| Compound | Space group | Method | net magnetization [μB/atom] |
|---|---|---|---|
| KIr4Zn2As2 | P4/mmm | DFT-r2SCAN | 0.00 |
| ordered TiGe1.5Si0.5 | Pmma | DFT-r2SCAN | 0.00 |